First-principles data

| formula | symmetry | functional | D(E_F) [per eV per atom] |
|---|---|---|---|
| Mn1 Nb1 Ni1 | Imma, no. 74 | DFT-r2SCAN | 1.17 |
| Ba1 H4 Pd2 | I4₁/a, no. 88 | DFT-r2SCAN | 0.21 |
| Ca3 In1 Pd8 | R3m, no. 160 | DFT-r2SCAN | 0.42 |
| ZrZnIn | Amm2 | DFT-r2SCAN | 0.43 |
| Mn1 Ru2 Ta3 | Cmmm, no. 65 | DFT-r2SCAN | 0.74 |
| Al12 Ca1 | I4/mmm, no. 139 | DFT-r2SCAN | 0.39 |
| Nb6 Rh1 Sn1 | Pm3̄, no. 200 | DFT-r2SCAN | 1.42 |
| Li2Mg3Ir2Al | P-4m2 | DFT-r2SCAN | 0.29 |
| Mg2MoPt9 | P4/mmm | DFT-r2SCAN | 0.70 |
| Cr5 Ir1 | Cmmm, no. 65 | DFT-r2SCAN | 0.62 |
| Ag16 N1 Sr6 | Im3̄m, no. 229 | DFT-r2SCAN | 0.30 |
| VCoP | Pnma | DFT-r2SCAN | 0.074 |